Calculated properties

compound; space group; functional; p-type pinning energy E_pin(p) − E_VBM [eV]; n-type pinning energy below the conduction band minimum [eV]
bismuth gallium sulfide (Bi3GaS6); Cmc21; r2SCAN+rVV10 with HSE06 band edges; 0.79; 0.49